Calculated properties

formula & space group & case & method & remark & result \\
\hline
HfFeB4 & Cmmm & - & HSEsol & - & density of states within about 0.4 eV of the Fermi energy 0.223 states/eV per atom \\
Sc3Cu2Zn3 & P-62m & Ga substituting for Zn, 1 in 9 & HSE & - & density of states within about 0.4 eV of the Fermi energy 0.600 states/eV per atom \\
Ti3SiC & Cmcm, #63 & Mo substitutional on Ti (Mo_Ti) (14-fold site), 1 in 18 & GGA-PBEsol & - & density of states within about 0.4 eV of the Fermi energy 0.578 states/eV per atom \\
Ti4NiCu & P4/mmm, #123 & - & r²SCAN & - & density of states within about 0.4 eV of the Fermi energy 0.721 states/eV per atom \\
Ca3Pt4Si2 & C2/m, #12 & As substitutional on Si (As_Si), 1 in 6 & r²SCAN & - & density of states within about 0.4 eV of the Fermi energy 0.434 states/eV per atom \\
In5AlN2As4 & P3m1, #156 & Si substitutional on As (Si_As) (site 1 of 4), 1 in 12 & r2SCAN+rVV10 & - & density of states within about 0.4 eV of the Fermi energy 0.117 states/eV per atom \\
D019 WIr3 & P6_3/mmc, #194 & Ni substitutional on Ir (Ni_Ir), 1 in 18 & r2SCAN+rVV10 & - & density of states within about 0.4 eV of the Fermi energy 0.565 states/eV per atom \\
Mg2MnIr5B2 & P4/mbm, #127 & - & HSE & not the ground state & density of states within about 0.4 eV of the Fermi energy 0.252 states/eV per atom; spin polarization near the Fermi level 8.39 %; largest local magnetic moment (spin contribution) 3.921 μB \\
Ta5Se8 & C2/m, #12 & S substitutional on Se (S_Se) (site 1 of 3), 1 in 16 & r²SCAN & - & density of states within about 0.4 eV of the Fermi energy 0.509 states/eV per atom \\
Cr2Hf2C3 & P-1, #2 & Mo substitutional on Cr (Mo_Cr), 1 in 10 & r²SCAN & - & density of states within about 0.4 eV of the Fermi energy 0.528 states/eV per atom \\
Rh7Ni & Fm-3m, #225 & - & AM05 & - & density of states within about 0.4 eV of the Fermi energy 1.476 states/eV per atom; spin polarization near the Fermi level -2.02 %; largest local magnetic moment (spin contribution) 0.774 μB \\
VSnS4 & P2/c, #13 & neutral S vacancy defect (Va_S) (next to 2 Sn and 1 V), 24-atom cell & HSE06+D3(BJ) & - & density of states within about 0.4 eV of the Fermi energy 0.012 states/eV per atom; total spin magnetic moment of the cell 6 μB; largest local magnetic moment (spin contribution) 1.768 μB \\
Hf3SSe3Te2 & P3m1, #156 & Cl substitutional on S (Cl_S), 1 in 4 & TM & - & density of states within about 0.4 eV of the Fermi energy 0.272 states/eV per atom \\
Sc5Ge3 & P63/mcm & - & OFR2 & - & density of states within about 0.4 eV of the Fermi energy 0.618 states/eV per atom \\
Au4Zn3In & P4/mmm, #123 & neutral Au vacancy defect (Vac_Au), 32-atom cell & r²SCAN & - & density of states within about 0.4 eV of the Fermi energy 0.268 states/eV per atom \\
La6SiP2S3 & C2/m & neutral Si interstitial, 36-atom cell & vdW-DF3-opt2 & - & density of states within about 0.4 eV of the Fermi energy 0.381 states/eV per atom \\
LaPdAgSn2 & P4/nmm, #129 & neutral H interstitial defect (H_i), 30-atom cell & GGA-PBEsol & - & density of states within about 0.4 eV of the Fermi energy 0.408 states/eV per atom \\
HfNbNiGe2 & C2/m, #12 & Cu substitutional on Ni (Cu_Ni), 1 in 6 & HSE & - & density of states within about 0.4 eV of the Fermi energy 0.351 states/eV per atom \\
Ir5Au & P2/m & - & OFR2 & - & density of states within about 0.4 eV of the Fermi energy 1.218 states/eV per atom \\
SnMoTe4 & P-6m2, #187 & neutral Te vacancy defect (Vac_Te) (next to 3 Mo), 24-atom cell & r2SCAN+rVV10 & - & density of states within about 0.4 eV of the Fermi energy 0.523 states/eV per atom \\
MgYIr4 & F-43m, #216 & neutral antisite Ir on the Mg sublattice (Ir_Mg), 24-atom cell & OFR2 & - & density of states within about 0.4 eV of the Fermi energy 0.901 states/eV per atom \\
Nb3In & Pm-3n, #223 & Sc substitutional on Nb (Sc_Nb), 1 in 24 & HSE & - & density of states within about 0.4 eV of the Fermi energy 0.870 states/eV per atom \\
FeCo2Pt & P4mm, #99 & neutral C interstitial defect (C_i), 32-atom cell & r²SCAN & - & density of states within about 0.4 eV of the Fermi energy 0.754 states/eV per atom; spin polarization near the Fermi level -62.33 %; total spin magnetic moment of the cell 53.9 μB; largest local magnetic moment (spin contribution) 3.021 μB \\
Au5Ag2Zn5 & C2/m & - & r2SCAN+D4 & - & density of states within about 0.4 eV of the Fermi energy 0.271 states/eV per atom \\
LaRhPF & P4/nmm & neutral P-on-Rh antisite, 32-atom cell & GGA-PBEsol & - & density of states within about 0.4 eV of the Fermi energy 0.403 states/eV per atom \\
δ-Al3Ni2 & P-3m1 & Pb substituting for Ni, 1 in 12 & DFT-LDA & - & density of states within about 0.4 eV of the Fermi energy 0.229 states/eV per atom \\
Nb3S4 & P63/m & Ir substituting for Nb, 1 in 12 & HISS & - & density of states within about 0.4 eV of the Fermi energy 0.220 states/eV per atom \\
UCo3 & C2/m, #12 & Ni substitutional on Co (Ni_Co) (site 1 of 3), 1 in 27 & rVV10 & - & density of states within about 0.4 eV of the Fermi energy 1.642 states/eV per atom \\
antiperovskite MgCo3C & Pm-3m & Li substituting for Mg, 1 in 8 & HSE & doubtful: the cell isn't fully relaxed & density of states within about 0.4 eV of the Fermi energy 0.413 states/eV per atom; spin polarization near the Fermi level -67.46 %; total spin magnetic moment of the cell 43.94 μB; largest local magnetic moment (spin contribution) 1.933 μB \\
ZrSeTe & Cm, #8 & Cl substitutional on Te (Cl_Te) (site 1 of 4), 1 in 12 & HSE06+D3(BJ) & - & density of states within about 0.4 eV of the Fermi energy 0.213 states/eV per atom \\
K2NaZnF6 & I4/m, #87 & - & vdW-DF-C09 & - & density of states within about 0.4 eV of the Fermi energy 0.727 states/eV per atom \\
Ti2Pt3Zn & C2/m, #12 & - & HSE12 & - & density of states within about 0.4 eV of the Fermi energy 0.237 states/eV per atom; spin polarization near the Fermi level 5.87 %; largest local magnetic moment (spin contribution) 0.860 μB \\